Simulation summary

At the r²SCAN level, C replacing Si near the SiO2/4H-SiC interfaces on both polar faces (model 3) (C-coordinated site (CN = 4) in 4H-SiC, d = 1.6 Å from interface 2, (000-1) C face in contact with SiO2) (remark: one site in one model; a metastable level in HSE06; includes a wider rearrangement of the stack; the same calculation in HSE06 missed its lab check) shows an E(-1/-2) − EV in terms of the 4H-SiC valence band edge of 2.57 eV.